the aqueous cleavage of the Si-O bond of Si(OH)3-OAs(OH)2 (a cluster model of arsenic-doped oxide) by two HF (extra explicit H2O: 3, etchant: 1 mol/L, preassociated, mechanism: associative) was studied in ωB97M-V/SMD//B3LYP-D4 (remark: this method missed its lab check), where its ΔE_elec of the reactant complex vs. separated reactants equals -50.9 kJ/mol, its electronic energy of the first transition state (Si-F bond formation) relative to the separated reactants equals -15.6 kJ/mol, its electronic energy of INT1 (adduct) relative to the isolated reactants equals -45.9 kJ/mol, its electronic energy of the second transition state (2 hydrogen transfers) with respect to the isolated reactants equals -30.6 kJ/mol, its electronic energy of the adduct intermediate IM2 with respect to the separated reactants equals -44.6 kJ/mol and its E_elec(TS3, Si–O cleavage) − ΣE_elec(isolated reactants) equals -39.4 kJ/mol.

Within ωB97M-V/SMD//B3LYP-D4, the cleavage of the Si–Ge bond by aqueous HF₂⁻ in the SiH₂(GeH₃)-GeH₃ cluster model of SiGe (with 6 extra explicit water molecules and 1 M etchant, via an associative route) (remark: this method missed its lab check) is found to have a ΔE_elec of the reactant complex vs. separated reactants of -11.0 kJ/mol, an electronic energy of the first transition state (Si-F bond formation) relative to the separated reactants of 18.6 kJ/mol, an electronic energy of INT1 (adduct) relative to the isolated reactants of 15.1 kJ/mol, an E_elec rel. to isolated reactants (2nd intermediate, bond broken, new group on centre) of 33.9 kJ/mol, an electronic energy of the third intermediate relative to the separated reactants, with the bond broken and a new group on the center of 31.3 kJ/mol and an electronic energy change from the separated reactants to the fourth transition state (transfer of hydrogen) of 27.3 kJ/mol.

Within ωB97M-V/SMD//B3LYP-D4, the aqueous cleavage of the Si-Ge bond of Si(OH)-Ge at a corner of a ten-atom cage cut from silicon and capped with H, as on a (111) face, with Si elsewhere (a cluster model of SiGe) by HF2⁻ (3 further explicit waters, etchant at 1 mol/L, associative path) (remark: this method missed its lab check) is found to have a ΔE_elec of the reactant complex vs. separated reactants of -46.6 kJ/mol, an electronic energy of the first transition state (Si-F bond formation) relative to the separated reactants of -21.0 kJ/mol, an electronic energy of INT1 (adduct) relative to the isolated reactants of -37.8 kJ/mol, an E_elec rel. to isolated reactants (2nd intermediate, bond broken, new group on centre) of -30.3 kJ/mol, an E_elec(TS3, H transfer) − ΣE_elec(isolated reactants) of -7.4 kJ/mol and an electronic energy of the exit-channel complex relative to the separated-reactant asymptote of -97.6 kJ/mol.

the aqueous cleavage of the Si-C bond of SiF3-CH=CH2 (a cluster model of a low-k film, as made or after a plasma) by acid hydrolysis with H3O⁺ (with 3 extra explicit water molecules and 1 M etchant, via an associative route) was studied in ωB97M-V/SMD//B3LYP-D4 (remark: this method missed its lab check; probably too high, as the hydronium must stay beside the bond), where its ΔE_elec of the reactant complex vs. separated reactants equals -20.4 kJ/mol, its electronic energy of the intermediate (IM, adduct) relative to the separated-reactant asymptote equals -14.8 kJ/mol, its electronic energy of the second transition state relative to the separated reactants (Si-O forms, Si-C breaks and 2 H transfers) equals 85.0 kJ/mol and its electronic energy of the exit-channel complex relative to the separated-reactant asymptote equals -93.3 kJ/mol.

Within ωB97M-V/SMD//B3LYP-D4, Si–H bond scission by F⁻(aq) in the silicon model cluster Si(SiH₃)₃–H (1 extra explicit H2O, 1 M etchant, associative mechanism) (remark: this method missed its lab check; with so few waters the separated reactants lie too high, so the etchant seems too reactive) is found to have a ΔE_elec of the reactant complex vs. separated reactants of -29.7 kJ/mol, an electronic energy of the first transition state (Si-F bond formation) relative to the separated reactants of -16.8 kJ/mol, an electronic energy of the intermediate (IM, adduct) relative to the separated-reactant asymptote of -28.6 kJ/mol, an electronic energy of the second transition state (Si–H bond breaking with hydrogen transfer) with respect to the isolated reactants of 62.5 kJ/mol and an electronic energy of the exit-channel complex relative to the separated-reactant asymptote of -61.3 kJ/mol.

Within ωB97M-V/SMD//B3LYP-D4, the aqueous oxidation of the Si-H bond of SiH-H on an edge of a ten-atom cage cut from silicon and capped with H, as on a (100) face (a cluster model of silicon) by H2O2 with F⁻ (3 more explicit waters, c(etchant) = 1 mol/L, etchant preassembled, oxidation in multiple steps) (remark: this method missed its lab check) is found to have a ΔE_elec of the reactant complex vs. separated reactants of -23.8 kJ/mol, a TS1 electronic energy relative to infinitely separated reactants (Si-O bond forming, 2 H transfers) of 36.5 kJ/mol, an electronic energy of the intermediate (IM, adduct) relative to the separated-reactant asymptote of 20.3 kJ/mol, a relative electronic energy of TS2 (H-O forming, Si-H breaking, O-O breaking, H transfer) vs. separated reactants of 82.9 kJ/mol and an electronic energy of the exit-channel complex relative to the separated-reactant asymptote of -455.3 kJ/mol.

the reaction of SiF₃–N(CH₃)₂ (model compound for SiCN) with HF and the H₃O⁺ ion that cleaves the Si–N linkage in water (extra explicit H2O: 3, etchant: 1 mol/L, preassociated, mechanism: associative) was studied in ωB97M-V/SMD//B3LYP-D4 (remark: this method missed its lab check), where its ΔE_elec of the reactant complex vs. separated reactants equals -30.4 kJ/mol, its TS1 electronic energy relative to infinitely separated reactants (Si-F bond forming, 2 H transfers) equals -30.7 kJ/mol, its electronic energy of INT1 (adduct) relative to the isolated reactants equals -143.7 kJ/mol, its electronic energy of TS2 (Si–O bond formation) relative to separated reactants equals -125.7 kJ/mol, its electronic energy of the adduct intermediate IM2 with respect to the separated reactants equals -165.9 kJ/mol and its electronic energy at the third saddle point (breaking Si···N bond, transfer of H) with the separated reactants taken as zero equals -83.0 kJ/mol.

the aqueous cleavage of the Nb-N bond of NbO(OH)2-NHNbO(OH)2 (a cluster model of the oxidised surface of a nitride of Nb) by HF (3 further explicit waters, etchant at 1 mol/L, a path on which the metal first binds the new group) was studied in ωB97M-V/SMD//B3LYP-D4 (remark: this method missed its lab check; includes the metal's uptake of water; the metal may hold too few waters; forms with a further bridge, which can be much lower, were left out), where its ΔE_elec of the reactant complex vs. separated reactants equals -153.9 kJ/mol, its electronic energy of the first transition state (Nb-F bond formation) relative to the separated reactants equals -126.5 kJ/mol, its relative electronic energy of IM1 with the bond uncleaved and a new non-water group on the metal center (separated reactants as zero) equals -135.3 kJ/mol, its electronic energy of the second saddle point (H transfer) relative to the separated-reactant asymptote equals -132.6 kJ/mol, its relative electronic energy of intermediate 2 with the bond uncleaved and a new ligand other than water at the metal center (separated reactants = 0) equals -191.6 kJ/mol and its electronic energy at the third saddle point (breaking Nb···N bond, transfer of H) with the separated reactants taken as zero equals -148.6 kJ/mol.

the H₃PO₄-mediated cleavage of the Si(CH₃)₂-O Si-O bond in ring Si(CH₃)₂O(SiH₂O)₂ (low-k organosilicate cluster model), in water (adduct-free direct pathway, 1 M etchant, 3 added explicit waters) was studied in ωB97M-V/SMD//B3LYP-D4 (remark: this method missed its lab check), where its ΔE_elec of the reactant complex vs. separated reactants equals -35.9 kJ/mol, its electronic energy of the transition state relative to the separated reactants (Si-O forms, Si-O breaks and 3 H transfers) equals 37.7 kJ/mol and its electronic energy of the exit-channel complex relative to the separated-reactant asymptote equals -55.3 kJ/mol.

Within ωB97M-V/SMD//B3LYP-D4, the acid attack by aqueous H₃O⁺ on GeH₃-OH that hydrolyzes its Ge-O bond (with 3 extra explicit water molecules and 1 M etchant, via an associative route) (remark: this method missed its lab check) is found to have a ΔE_elec of the reactant complex vs. separated reactants of -34.0 kJ/mol, a ΔEel(separated reactants → TS1, Ge–O formation + H transfer) of -15.1 kJ/mol, an electronic energy of the intermediate (IM, adduct) relative to the separated-reactant asymptote of -39.9 kJ/mol, an electronic energy of TS2 (Ge-O bond cleavage and H transfer) relative to the separated reactants of -15.2 kJ/mol and an electronic energy of the exit-channel complex relative to the separated-reactant asymptote of -33.2 kJ/mol.

Within ωB97M-V/SMD//B3LYP-D4, Si-N bond breaking by aqueous N(CH₃)₄⁺/OH⁻ etchant in the Si nitride model cluster Si(NHSiH₃)(NH₂)₂-NHSiH₃ (extra explicit H2O: 3, etchant: 1 mol/L, preassociated, mechanism: associative) (remark: this method missed its lab check) is found to have a ΔE_elec of the reactant complex vs. separated reactants of -45.5 kJ/mol, an electronic energy of the first transition state (Si-O bond formation) relative to the separated reactants of -17.5 kJ/mol, an electronic energy of INT1 (adduct) relative to the isolated reactants of -54.8 kJ/mol, an electronic energy of the second saddle point (H transfer) relative to the separated-reactant asymptote of -17.4 kJ/mol, an electronic energy of the adduct intermediate IM2 with respect to the separated reactants of -23.0 kJ/mol and an electronic energy of adduct INT3 minus the sum of the electronic energies of the isolated reactants of -34.7 kJ/mol.

Within ωB97M-V/SMD//B3LYP-D4, neutral Si–O bond hydrolysis in Si(OH)F₂–OSiH₃ (SiO₂ cluster model) in water (extra explicit H2O: 6, medium: pure water, mechanism: associative) (remark: this method missed its lab check) is found to have a ΔE_elec of the reactant complex vs. separated reactants of -41.8 kJ/mol, an electronic energy of the first transition state (Si-O bond formation) relative to the separated reactants of -34.8 kJ/mol, an electronic energy of INT1 (adduct) relative to the isolated reactants of -46.9 kJ/mol, an electronic energy of the second saddle point (H transfer) relative to the separated-reactant asymptote of -39.0 kJ/mol, an electronic energy of the adduct intermediate IM2 with respect to the separated reactants of -48.9 kJ/mol and an electronic energy at the third saddle point (breaking Si···O bond, transfer of H) with the separated reactants taken as zero of -24.2 kJ/mol.